Q: What does r2SCAN meta-GGA give for an O atom (neighbours Ga at 1.82 Å (which has 4 O), Zn at 1.92 Å (3 O), Zn at 2.11 Å (6 O), Zn at 2.14 Å (5 O); 5.15 Å from the defect) at an O vacancy holding one H (charge 0; as H on metal; the missing O was bonded to 3 In and 1 Ga; nearest metals Ga at 1.7 Å, In at 2.0 Å, In at 2.3 Å, In at 2.5 Å and Ga at 3.4 Å) in glassy InGaZnO4 (remark: not checked against measurements; a learned potential made the glass; this form is never the stable one in HSE06)?
A: The ¹⁷O Fermi contact term is -45.5 MHz, the smallest-magnitude principal component of the oxygen-17 hyperfine interaction is -34.3 MHz, the intermediate-magnitude ¹⁷O A-tensor principal component is -34.4 MHz and the ¹⁷O hyperfine tensor eigenvalue of greatest magnitude is -67.8 MHz.